compound	system	functional	remark	result
NH₂/NH-terminated amorphous Si₃N₄ (4.3 NH₂/nm², 4.3 NH/nm²)	MoF6 adsorbed, 1.16 nm² slab cell, gas phase at 10 Pa	transition-state theory on rev-vdW-DF2//r²SCAN+rVV10	not checked against measurements; one patch of a glass that a learned potential made; the slab has a lower form	log10 of the fractional coverage of physisorbed or chemisorbed intact molecules in equilibrium with the gas at 250 °C, not counting reactions -5.5
amorphous SiO2 with 4.1 OH per nm²	Mo(CO)6 adsorbed on a full inhibitor layer of 2,2,6,6-tetramethyl-3,5-heptanedione (enol) (bound by Hthd + OH* → C11H19O2* + H2O; 1.4 per nm²), 1.45 nm² cell, gas at 10 Pa	transition-state theory on r²SCAN+rVV10	not checked against measurements; one patch of a glass that a learned potential made; the reference layer relaxed to a lower form; the slab has a lower form; with estimated vibrations	log10 of the fractional coverage of physisorbed or chemisorbed intact molecules in equilibrium with the gas at 250 °C, not counting reactions -8.1
TiN(111) terminated by a full O overlayer where the next N plane would sit, with one H per three O	bis(ethylcyclopentadienyl)ruthenium adsorbed, 0.93 nm² slab cell, gas phase at 10 Pa	transition-state theory on r²SCAN+rVV10	not checked against measurements; crowded by its periodic images	log10 of the fractional coverage of physisorbed or chemisorbed intact molecules in equilibrium with the gas at 250 °C, not counting reactions -2.1
Ru(0001), with a quarter layer of O in hcp hollows (2×2)	MoF6 adsorbed, 1.01 nm² cell, gas at 10 Pa	transition-state theory on optB88-vdW//r²SCAN+rVV10	not checked against measurements	log10 of the fractional coverage of physisorbed or chemisorbed intact molecules in equilibrium with the gas at 250 °C, not counting reactions -5.7
bare W(110)	H2 adsorbed on a full inhibitor layer of 3-hexyne (bound by hexyne → C6H9* + ½ H2; 3.4 per nm²), 1.48 nm² cell, gas at 10 Pa	transition-state theory on r²SCAN+rVV10	this method missed its lab check on layers' densities and losses	log10 of the fractional coverage of physisorbed or chemisorbed intact molecules in equilibrium with the gas at 250 °C, not counting reactions -6.2
amorphous HfO₂ with 6.7 OH/nm²	tetrakis(dimethylamido)hafnium adsorbed on a full inhibitor layer of acetylacetone (enol) (bound by Hacac + OH* → C5H7O2* + H2O; 3.3 per nm²), 1.19 nm² slab cell, gas phase at 10 Pa	transition-state theory on r²SCAN+rVV10	not checked against measurements; one patch of a glass that a learned potential made; with estimated vibrations	log10 of the fractional coverage of physisorbed or chemisorbed intact molecules in equilibrium with the gas at 250 °C, not counting reactions -9.0
clean Mo(110)	Mo(CO)6 adsorbed on a full inhibitor layer of hexafluoroacetylacetone (enol) (bound by Hhfac → C5HO2F6* + ½ H2; 2.6 per nm²), less one molecule per cell,, 1.54 nm² slab cell, gas phase at 10 Pa	transition-state theory on optB88-vdW//r²SCAN+rVV10	not checked against measurements; with estimated vibrations	log10 of the fractional coverage of physisorbed or chemisorbed intact molecules in equilibrium with the gas at 250 °C, not counting reactions -4.8
amorphous Al₂O₃ with 7.2 OH/nm²	Hf(NO3)4 adsorbed, 1.11 nm² slab cell, gas phase at 10 Pa	transition-state theory on ωB97M-V//r²SCAN+rVV10	not checked against measurements; includes a surface proton's move; one patch of a glass that a learned potential made; the slab has a lower form	log10 of the fractional coverage of physisorbed or chemisorbed intact molecules in equilibrium with the gas at 250 °C, not counting reactions 0.0
amorphous InGaZnO₄ with 6.9 OH/nm²	butanethiol adsorbed, 1.16 nm² slab cell, gas phase at 10 Pa	transition-state theory on optB88-vdW//r²SCAN+rVV10	not checked against measurements; one patch of a glass that a learned potential made; the slab has a lower form	log10 of the fractional coverage of physisorbed or chemisorbed intact molecules in equilibrium with the gas at 250 °C, not counting reactions -4.7
amorphous Ta₂O₅ with 4.7 OH/nm²	MoO2Cl2 adsorbed on a full inhibitor layer of butylphosphonic acid (bound by BuPO3H2 + OH* → PC4H10O3* + H2O; 4.7 per nm²), 1.27 nm² slab cell, gas phase at 10 Pa	transition-state theory on optB88-vdW//r²SCAN+rVV10	not checked against measurements; one patch of a glass that a learned potential made; the slab has a lower form; with estimated vibrations	log10 of the fractional coverage of physisorbed or chemisorbed intact molecules in equilibrium with the gas at 400 °C, not counting reactions -8.7
bare C54-TiSi2(001)	tetrakis(dimethylamido)hafnium adsorbed on a full inhibitor layer of acetic acid (bound by AcOH → C2H3O2* + H*; 3.2 per nm²), less one molecule per cell,, 1.57 nm² cell, gas at 10 Pa	transition-state theory on optB88-vdW//r²SCAN+rVV10	not checked against measurements; the slab has a lower form; with estimated vibrations	log10 of the fractional coverage of physisorbed or chemisorbed intact molecules in equilibrium with the gas at 250 °C, not counting reactions -3.4
native copper oxide modeled as Cu₂O(100) with 5.6 bridging OH nm⁻²	tetrakis(dimethylamido)hafnium adsorbed on a full inhibitor layer of 3-hexyne (bound by hexyne + H* → C6H11*; 2.8 per nm²), less one molecule per cell,, 1.43 nm² slab cell, gas phase at 10 Pa	transition-state theory on optB88-vdW//r²SCAN+rVV10	not checked against measurements; with estimated vibrations	log10 of the fractional coverage of physisorbed or chemisorbed intact molecules in equilibrium with the gas at 250 °C, not counting reactions -5.8
buckled-dimer p(2×2) phase of the clean (100) face of germanium	SiCl4 adsorbed, 1.28 nm² slab cell, gas phase at 10 Pa	transition-state theory on HSE06-D3(BJ)//r²SCAN+rVV10	not checked against measurements	log10 of the fractional coverage of physisorbed or chemisorbed intact molecules in equilibrium with the gas at 250 °C, not counting reactions -6.3
amorphous Si₂N₂O (1.7 NH₂/nm², 3.4 OH/nm², 3.4 NH/nm²)	MoF6 adsorbed, 1.18 nm² slab cell, gas phase at 10 Pa	transition-state theory on rev-vdW-DF2//r²SCAN+rVV10	not checked against measurements; includes a surface proton's move; one patch of a glass that a learned potential made; the slab has a lower form	log10 of the fractional coverage of physisorbed or chemisorbed intact molecules in equilibrium with the gas at 250 °C, not counting reactions -5.7
clean Cu(111)	HfI4 adsorbed on a full inhibitor layer of acetic acid (bound by AcOH → C2H3O2* + ½ H2; 6.7 per nm²), 1.48 nm² slab cell, gas phase at 10 Pa	transition-state theory on rev-vdW-DF2//r²SCAN+rVV10	not checked against measurements; with estimated vibrations	log10 of the fractional coverage of physisorbed or chemisorbed intact molecules in equilibrium with the gas at 250 °C, not counting reactions -11.3